Calculated properties

compound & space group & system & functional & result \\
\hline
NiFeO(PO$_{4}$) & C2/c & - & r2SCAN+U & computed least direct gap 2.10 eV \\
KPtTaTe$_{3}$ & C2/m & spin-unpolarized & DFT-r2SCAN & computed least direct gap 0.17 eV \\
ZnBrCl & Cmc2$_{1}$ & - & HSE06+D3 & computed least direct gap 4.94 eV; density 3.71 g/cm³ \\
NH$_{4}$PBr$_{4}$ & P2$_{1}$ & - & r2SCAN+D4 & computed least direct gap 3.33 eV \\